DFT results

bare (110)-oriented molybdenum surface, surface Mo atom (bonded to 14 Mo; 2.1 Å below the surface's top heavy atom; one of 16 alike); RPBE ΔSCF on r2SCAN+rVV10 geometries; E_B(Mo 3d5/2) (E_F = 0, calibrated to one experimental line) 228.02 eV; XPS chemical shift of Mo 3d5/2 from the substrate component 0.12 eV
single Ir adatom at a B-type step on Ir(111) with Ni in every other edge site; transition-state theory on PBEsol (remark: the same calculation in r2SCAN+rVV10 missed its lab check on barriers; the adatom is metastable, as it's lower once it enters or rearranges the surface; the added element's arrangement is assumed); k_terrace per path for hopping (T = 25 °C) 290000 s⁻¹; k_terrace per path for hopping (T = 100 °C) 7.3e+06 s⁻¹; k_terrace per path for hopping (T = 250 °C) 2.9e+08 s⁻¹; k_terrace per path for hopping (T = 400 °C) 2.2e+09 s⁻¹